DFT results

formula	system	functional	ground-state q_Bader(Mo) [e]	net Bader charge of the core-ionized molybdenum atom, core-hole charge included [e]
Mo(110) (clean surface)	surface Mo atom (bonded to 10 Mo, and to C and O of the adsorbate; level with the adsorbate-free surface's top heavy atom; one of 2 alike) beside intact adsorbed CoCp(CO)2, coverage = 0.89/nm2	r²SCAN on r²SCAN+rVV10 geometries	0.33	-0.12